Calculated properties

crystal	symmetry	case	method	result	experimental value
HfZr2Ta2O11	Pnna	-	r2SCAN	density 7.59 g/cc; energy above the convex hull of competing phases 33 meV atom⁻¹; atomisation energy per atom 7.49 eV per atom	-
ordered Cd₀.₅Zn₀.₅Sb₂	P2₁2₁2₁	-	r²SCAN+rVV10	density 5.60 g/cc; energy above the convex hull of competing phases 30 meV atom⁻¹; atomisation energy per atom 2.39 eV per atom	-
scandium tellurate	P4₂/mnm	-	r2SCAN	density 4.90 g/cc; energy above the convex hull of competing phases 11 meV atom⁻¹; atomisation energy per atom 5.73 eV per atom	-
Zn₂Ta	Fd-3m	-	r2SCAN	density 11.86 g/cc; energy above the convex hull of competing phases -32 meV atom⁻¹; atomisation energy per atom 3.76 eV per atom; N(EF) 0.38 per eV per atom	-
NOB₂F₇	P1	-	r²SCAN+rVV10	density 2.32 g/cc; energy above the convex hull of competing phases 8 meV atom⁻¹; atomisation energy per atom 4.81 eV per atom	-
Nb3Tc2Ru2Zn2	I4/mmm	-	PBEsol	density 10.02 g/cc; energy above the convex hull of competing phases 3 meV atom⁻¹; N(EF) 0.50 per eV per atom	-
CaAl₃NO₂F₁₂	R-3m	-	r²SCAN+rVV10	density 2.45 g/cc; energy above the convex hull of competing phases 32 meV atom⁻¹; atomisation energy per atom 5.05 eV per atom	-
Si4B3O11N	P-6	-	r2SCAN	density 2.37 g/cc; energy above the convex hull of competing phases 72 meV atom⁻¹; atomisation energy per atom 6.51 eV per atom	-
InGeTe	R-3m	-	r²SCAN+rVV10	density 5.61 g/cc; energy above the convex hull of competing phases 38 meV atom⁻¹; atomisation energy per atom 3.32 eV per atom; N(EF) 0.01 per eV per atom	-
W₄Gd₄SiO₂₀	I4₁/a	-	r2SCAN	density 7.53 g/cc; energy above the convex hull of competing phases 10 meV atom⁻¹; atomisation energy per atom 6.75 eV per atom	-
NiTe₂O₅	Pnma	-	r²SCAN+U	density 5.68 g/cc; energy above the convex hull of competing phases 8 meV atom⁻¹	density = 5.71 g/cm³ (single crystal)
SnTiO₃	P-31c	-	r2SCAN	density 4.42 g/cc; energy above the convex hull of competing phases 11 meV atom⁻¹; atomisation energy per atom 5.84 eV per atom	-
Al₂SrC₂	P-3m1	-	r2SCAN	density 3.90 g/cc; energy above the convex hull of competing phases -4 meV atom⁻¹; atomisation energy per atom 5.07 eV per atom	-
AgAlO2	Pna21	-	r2SCAN	density 5.44 g/cc; energy above the convex hull of competing phases 83 meV atom⁻¹; atomisation energy per atom 5.13 eV per atom	-
CuCaO₂	Cmcm	-	r²SCAN+U	density 4.67 g/cc; energy above the convex hull of competing phases 19 meV atom⁻¹	-
Mg4P6N12S	I-43m	-	r2SCAN	density 2.83 g/cc; energy above the convex hull of competing phases -99 meV atom⁻¹; atomisation energy per atom 4.82 eV per atom	-
NiMg₂O₃	P6₃/mmc	-	r²SCAN+U	density 4.64 g/cc; energy above the convex hull of competing phases 27 meV atom⁻¹	-
Ca4Ti2Ta3N9	P2/m	-	r2SCAN	density 7.33 g/cc; energy above the convex hull of competing phases 41 meV atom⁻¹; atomisation energy per atom 6.23 eV per atom; N(EF) 0.25 per eV per atom	-
Pt₃Rb₄S₅	P6₃/mcm	-	r2SCAN	density 5.56 g/cc; energy above the convex hull of competing phases 36 meV atom⁻¹	-
GeSi	P-3m1	-	r2SCAN	density 3.90 g/cc; energy above the convex hull of competing phases 13 meV atom⁻¹; atomisation energy per atom 4.26 eV per atom	-
HgTi₆B₈C	R3m	-	r2SCAN	density 6.07 g/cc; energy above the convex hull of competing phases 40 meV atom⁻¹; atomisation energy per atom 6.32 eV per atom; N(EF) 0.14 per eV per atom	-
BeTaB	I-4m2	-	r2SCAN	density 11.25 g/cc; energy above the convex hull of competing phases 22 meV atom⁻¹; atomisation energy per atom 6.69 eV per atom; N(EF) 0.07 per eV per atom	-
ordered In₀.₂₅Ga₀.₇₅S	P3m1	-	r²SCAN+rVV10	density 4.13 g/cc; energy above the convex hull of competing phases 28 meV atom⁻¹; atomisation energy per atom 3.74 eV per atom	-
MnNiO₂F₂	P2/c	-	r²SCAN+U	density 5.03 g/cc; energy above the convex hull of competing phases 42 meV atom⁻¹	-
MnPaC₂	P4/nmm	-	r2SCAN	density 10.88 g/cc; atomisation energy per atom 6.54 eV per atom; N(EF) 0.398 per eV per atom	-
Ga₃Cd₂Sr₃KGe₁₈	R3	-	r²SCAN+rVV10	density 5.39 g/cc; energy above the convex hull of competing phases 59 meV atom⁻¹; atomisation energy per atom 3.61 eV per atom	-
Sr3LaO4	P63/mmc	-	r2SCAN	density 5.59 g/cc; energy above the convex hull of competing phases 38 meV atom⁻¹	-
InAc₂Ge₂	P4/mbm	-	PBEsol	density 8.43 g/cc; energy above the convex hull of competing phases -28 meV atom⁻¹; N(EF) 0.53 per eV per atom	-
Ni3P	I-43d	no spin	r2SCAN	density 7.63 g/cc; atomisation energy per atom 4.64 eV per atom; N(EF) 1.081 per eV per atom	Ni3P (I-4): density = 7.66 g/cm³ (X-ray)
SrGeSF	R-3m	-	r²SCAN+rVV10	density 3.96 g/cc; energy above the convex hull of competing phases 81 meV atom⁻¹; atomisation energy per atom 4.74 eV per atom	-
LiMn2Te3	Imm2	-	r2SCAN	density 4.46 g/cc; energy above the convex hull of competing phases 95 meV atom⁻¹; atomisation energy per atom 3.08 eV per atom; N(EF) 0.39 per eV per atom	-
AlBe₄Pt	P-6m2	-	r2SCAN	density 6.50 g/cc; energy above the convex hull of competing phases 137 meV atom⁻¹; atomisation energy per atom 4.43 eV per atom; N(EF) 0.11 per eV per atom	-